the reaction Cu(cod)* + O* → Cu(cyclo[CH2CH2CHCHCH2CHCHCH])* + OH* on Cu(111), cod: 1,5-cyclooctadiene by r²SCAN+rVV10//rev-vdW-DF2 (remark: this method puts whole depositions too far uphill) -> reaction energy at infinite separation of the adsorbed species 0.27 eV